Calculated properties

Formula	Space group	Case	Functional	Calculated smallest direct gap [eV]
Sn2Pt3SeS9	Cm	freestanding sheet, 2 layers	HSE06+D3(BJ)	1.991